Calculated properties

Compound  Symmetry  System  Method  Remark  Result
C2H4 adsorbed on monolayer WSe2 (freestanding)  -  not dissociated, surface concentration 0.66E14 cm-2  RPBE-D3//r2SCAN+rVV10  not checked against measurements  binding energy to the surface (negative if bound) -0.24 eV
unsupported 5-cation-layer Hf0.5Zr0.5O2 (111) slab cleaved from the monoclinic P21/c phase  -  hafnium and zirconium occupying alternate planes, 3 HCl added to each face of the 49 Å² cell  r2SCAN+rVV10  not checked against measurements  mean bond length in cation plane 1 from each surface, averaged over both sides 2.172 Å; mean bond length in cation plane 2 from each surface, averaged over both sides 2.130 Å; mean bond length in cation plane 3 from each surface, averaged over both sides 2.132 Å
barium-doped Hf0.5Zr0.5O2, monoclinic P21/c polymorph, 6.25% cation-site substitution, 3.12% of O sites vacant as compensation  -  coherent with the (111) plane of the polar phase at 0% biaxial strain, in its own most stable orientation, one SQS supercell (Hf15Zr15Ba2O62)  r2SCAN  not checked against measurements; the monoclinic phase is strongly distorted  ⟨ε^S⟩, static relative permittivity 22.9; clamped out-of-plane static permittivity, long axis ≈55° and twofold axis ≈55° from the film normal, normal within its acute angle 20.9; direction-averaged optical permittivity 4.62; lowest eigenvalue of the clamped static dielectric tensor 17.8; ε2^S (static, ε1^S ≤ ε2^S ≤ ε3^S, principal values) 22.6; largest principal static εr at constant strain 28.3
surface reaction CHCCHO_ads → CHCCO_ads + H_ads on single-crystal Rh(100)  -  -  RPBE//rev-vdW-DF2  not checked against measurements  ΔEr (each adsorbed species calculated separately) -0.28 eV
beta-Ga2O3  C2/m  In on Ga's site next to Zn on Ga's site, charge 0, spin 1/2, on the Ga site with 4 O at a mean 1.84 Å and the Ga site with 6 O at a mean 2.00 Å, about Cs symmetry  r2SCAN on HSE06 geometries  -  total spin population on the Ga atoms -0.02 electrons; total spin population on the In atoms 0.00 electrons; total spin population on the O atoms 0.98 electrons; total spin population on the Zn atoms 0.04 electrons
TiF4 adsorbed on Al-terminated γ-TiAl(110) precovered with 17.5 Al per nm²  -  1.37 nm² surface supercell  rev-vdW-DF2  -  q_Bader(ads) -2.10 e; change in surface work function after adsorption -0.05 eV; maximum harmonic vibrational wavenumber of the adsorbate 461 cm^-1
bare TiN(100)  -  reacted SiI4 (split into I3Si (on Ti) and I (on Ti)), coverage 0.86 per nm²  r2SCAN on r2SCAN+rVV10 geometries  other products may be lower  electron work function (EWF) with adsorbate 4.48 eV
h-BN  P6_3/mmc  N_B-Si_B pair, at the measured lattice, charge +1, atom: B with 3 N at 1.42 to 1.54 Å, 2.7 Å from the defect  r2SCAN ΔSCF  such values missed their lab check, which had only other elements  B 1s core-level shift (CLS) referenced to the ideal bulk crystal 1.50 eV; initial-state contribution to the B 1s core-level shift relative to the perfect crystal 1.66 eV; final-state term of the B 1s CLS (referenced to the defect-free bulk) -0.16 eV
pristine Si0.5Ge0.5(100) with buckled dimers in a p(2×2) arrangement  -  surface Si atom (bonded to Si and 2 Ge, and to O of the adsorbate; 0.5 Å below the adsorbate-free surface's top heavy atom) beside intact adsorbed O3, adsorbate coverage of 0.82 per nm²  r2SCAN on r2SCAN+rVV10 geometries  one random arrangement of the alloy; at best metastable, as a reacted form is lower  ground-state q_Bader(Si) 0.94 e; final-state Bader charge of Si, including the core-hole charge 0.15 e
TMS-functionalized α-cristobalite SiO2(101) with 2.4 O-TMS and 2.4 OH per nm²  -  C atom (in a molecule with no bond to the surface; bonded to 3 H and N; one of 4 alike) of intact adsorbed Zr(NEtMe)4, adsorbate coverage of 0.61 per nm²  PBEsol ΔSCF on r2SCAN+rVV10 geometries  its lab check passed, but had no case like this; one of several forms of this termination  BE(C 1s) relative to E_vac of the surface prior to adsorption (single-line experimental calibration) 289.94 eV
monoclinic ZrO2  P21/c  Ti on Zr's site, net spin 2 μB at charge +2 and 1 μB at charge +1  HSE06  the same atoms are lower as another defect; the host itself traps this carrier about as well  ε(+1/+2) − Ev 0.27 eV; Ec − ε(+1/+2) 5.02 eV
the reaction MoOCl3* → MoOCl2* + Cl* on Mo(110) precovered with 10.7 CO per nm²  -  1.12 nm² cell  optB88-vdW//rev-vdW-DF2  the same calculation in rev-vdW-DF2 missed its lab check on clean surfaces' barriers; the saddle has no imaginary mode on a rigid slab; the top lies below the separated reactants or products  Ea,app (from the gas-phase reactant) -0.73 eV; change in transition-state energy from the clean surface, with both energies relative to the gas 4.37 eV
interstitially incorporated Ag in amorphous Al2O3  -  defect charge -1, EF at mid-gap, mean over cells (lowest-energy site in each)  HSE06 on r2SCAN geometries  not checked against measurements; a learned potential made the glass; the glass settled further in some cells  solution energy relative to a free Ag atom 1.73 eV
alpha-Al2O3  R-3c  Zn on Al's site next to a vacancy of Al, charge -2, spin 1, about C1 symmetry, nucleus: O with 3 Al at 1.82 to 2.01 Å and 1 Zn at 2.15 Å, 4.92 Å from the atom with the most spin  PBEsol on HSE06 geometries  -  ¹⁷O isotropic hyperfine coupling constant -12.4 MHz; anisotropic ¹⁷O hyperfine coupling constant b (A∥ = a + 2b) -11.4 MHz; e²qQ/h for ¹⁷O 2.31 MHz; atomic spin population (Voronoi partitioning) 0.142 electrons
subsurface interstitial N under the Ru(10-11) surface  -  1.5 N atoms/nm², most stable site up to 2.15 Å deep  rev-vdW-DF2  -  vibrational wavenumber of N in the frozen host (lowest of its three modes) 528 cm^-1; middle of the three vibrational frequencies of N (host atoms fixed) 626 cm^-1; N vib. freq. (fixed host, max. of 3 modes) 731 cm^-1
the gas-phase dissociation AlF3(PMe3) → AlF3 + PMe3  -  -  CCSD(T)//ωB97X-D3(BJ)  not checked against measurements  bond dissociation energy (BDE) at 0 K 1.47 eV
amorphous InGaZnO4 of low density (5.53 g/cm³)  -  O atom (neighbours Ga at 1.78 Å (which has 4 O), Ga at 1.79 Å (4 O); 2.94 Å from the defect) at interstitial H (charge -1; as H on metal; nearest metals Ga at 1.5 Å, Ga at 2.7 Å, Ga at 2.8 Å, Ga at 3.2 Å and Zn at 3.3 Å)  r2SCAN ΔSCF  not checked against measurements; a learned potential made the glass; usually not the lowest form at this charge; includes a lasting rearrangement of the glass; without the cell's charged background, about 0.2 eV higher per unit of positive charge  ΔEB(O 1s) with respect to the pristine-film O average -0.85 eV
gaseous SiI2  -  name: diiodosilylene  binary-encounter-Bethe (BEB) theory on G0W0 levels//ωB97X-D3(BJ)  not checked against measurements  total electron impact ionisation cross-section at 10 eV 0.334 Å²; total electron impact ionisation cross-section at 12 eV 2.05 Å²; total electron impact ionisation cross-section at 15 eV 5.16 Å²; total electron impact ionisation cross-section at 20 eV 9.07 Å²; total electron impact ionisation cross-section at 30 eV 13.3 Å²; total electron impact ionisation cross-section at 50 eV 15.2 Å²
Be-substituted polar orthorhombic HfO2 with Be on 3.12% of cation sites and 1.56% of the O sites vacant to compensate it  -  coherent with the (111) plane of the polar phase at 0% biaxial strain, in its own most stable orientation, one SQS supercell (Hf31BeO63)  r2SCAN  not checked against measurements  shortest pseudocubic lattice parameter 5.041 Å; second-longest pseudocubic lattice parameter 5.042 Å; longest pseudocubic lattice constant 5.254 Å
an O vacancy near the interface of nitrided SiO2 on the polar faces of 4H-SiC  -  5.6 Å into the amorphous SiO2 from interface 1, the Si face, (0001), of 4H-SiC against nitrided SiO2, total charge 0, reaction: Si-Si + HF → Si-F + H-Si  HSE06  one path at one site in one model; an end point may not be fully relaxed; may include a change elsewhere in the stack; more than one step, with one saddle converged; not checked against measurements  forward reaction barrier 1.55 eV; Ea,rev 4.12 eV
oxygen vacancy with incorporated hydrogen near the interface between amorphous HfO2 and the amorphous Al2O3 beneath it  -  within non-crystalline HfO2, 5.5 Å from interface no. 1  HISS  one site in one model; a lower structure may be missing; the passivant doesn't stay bonded at the defect; includes a wider rearrangement of the stack; an unsure charge correction; not checked against measurements  Eb(H) at EF = EV of a-HfO2 (vs. free H atom, Eb > 0 means bound) 6.08 eV; H binding energy with EF at midgap of a-HfO2 (free-atom reference, positive = bound) 2.90 eV
Ge(100)-(2×1):H with H–Ge–Ge–H dimers  -  Sn atom (in C6H18N3Sn; bonded to 3 N, and to Ge of the surface) of the adsorbed product of the step Ge-H* + Sn(NMe2)4 → Ge-Sn(NMe2)3* + HNMe2, adsorbate coverage of 0.78 per nm²  PBEsol ΔSCF on r2SCAN+rVV10 geometries  not checked against measurements; the product may have lower forms  Sn 3d5/2 XPS shift relative to Sn bonded to 4 N in tetrakis(dimethylamido)tin vapor -1.36 eV
hexagonal La2O3  P-3m1  Al_La-Ge_La pair, charge -1, C1 but nearly Cs symmetry, local vibrational mode: the 2nd highest of 4, mainly a stretch of O-Al  HSE06 at r2SCAN's lattice  its lab check passed, but had no case like this  mode frequency (harmonic) 668 cm^-1
H interstitial in amorphous In-Zn-O (In:Zn = 2:1)  -  number of atoms: 168, sample index: 6  r2SCAN  a learned potential made the glass; not checked against measurements  average relative energy across all O sites, with the most stable configuration found as zero, charge +1 0.64 eV
hydrolytic cleavage of the silicon–germanium bond of the SiGe model compound SiH2(OH)-GeH3 by H3O⁺ in aqueous acid  -  adduct-free direct pathway, 1 M etchant, 3 added explicit waters  r2SCAN-D4/SMD//B3LYP-D4  this method missed its lab check; the change with temperature is unreliable; probably too high, as the hydronium must stay beside the bond; ωB97M-V's barriers for Ge and SiGe are far above those from measured etch rates  log10 of the reaction rate per bond in 1/s from the Eyring equation at 80 °C with 1 M etchant -7.4; log10 of the reaction rate per bond in 1/s from the Eyring equation at 160 °C with 1 M etchant -5.5
interstitial O near the interface of amorphous HfO2 on amorphous SiO2  -  1.0 Å into the amorphous HfO2 from interface 2, bonded to 2 Hf + 1 O at charge +2, bonded to 2 Hf + 1 Si at charge -2  HISS  one site in one model; a metastable level in HSE06; the defect moves or rebonds away from this site; the same calculation in HSE06 missed its lab check  0/-1 CTL referenced to the VBM of amorphous HfO2 3.23 eV
Cl diffusion along the coincidence interface of Ru(0001) with Si-terminated 3C-SiC(111)  -  matched at 4:3 surface cells, rotated by 30°, SiC strained by 1.4% and 1.4%  RPBE  the same calculation in r2SCAN missed its lab check; an idealized interface  activation energy for diffusion along [2-1-10] (including any defect formation energy) 2.95 eV; activation energy for diffusion along [01-10] (including any defect formation energy) 2.95 eV; activation energy difference relative to bulk diffusion, along the easiest direction -0.87 eV; ΔQ + E_seg for the direction of lowest activation energy, with ΔQ = Qgb − Q_bulk -2.70 eV
the gas-phase ligand exchange Pt(acac)2 + Al(CH3)2Cl → Pt(acac)Cl + Al(acac)(CH3)2  -  acac: acetylacetonate  ωB97X-D3(BJ)  -  relative entropy ΔS of the singlet TS in step 1 of 2 at 298 K and 1 bar (separated reactants as zero) -188.3 J/(mol K); ZPE contribution to ΔH‡ referenced to infinitely separated reactants (singlet channel, step 1 of 2) 2.5 kJ mol⁻¹
NiAl  Pm-3m  atomic N adsorbate on the (110)-oriented surface, (5 4 -1) vicinal slab (unreconstructed, steps ∥ [1-11], terrace width 10.5 Å), mid-terrace N, one N per 9.9 Å step length, bonds: 2×Al (terrace), 2×Ni (terrace)  PBEsol  not checked against measurements  ΔE vs. lowest-energy terrace site 0.14 eV
ferroelectric LiTaO3  R3c  Ca on Ta's site  r2SCAN  -  QTAIM charge of the Ca atom with the defect in the +1 charge state 1.59 e; QTAIM charge of the Ca atom with the defect in the -3 charge state 1.57 e
baddeleyite-type HfO2  -  In_Hf-Sc_Hf pair, charge -1, spin 1/2, about C1 symmetry, nucleus: Hf with 7 O at 2.05 to 2.25 Å, 2.1 Å from the atom with the most spin  HSE06  a lower, rearranged state exists  atomic spin population (Voronoi partitioning) -0.009 electrons; l = 0 projected spin population in the atom's PAW sphere -0.001 electrons; p contribution to the site's PAW-sphere spin magnetisation -0.001 electrons; Nd↑ − Nd↓ in the atom's PAW sphere -0.010 electrons
gas-phase dissociative ionization e⁻ + MnCpF → MnF + Cp⁺ + 2 e⁻  -  -  CCSD(T)//ωB97X-D3(BJ)  not checked against measurements  thermochemical threshold at 0 K 11.78 eV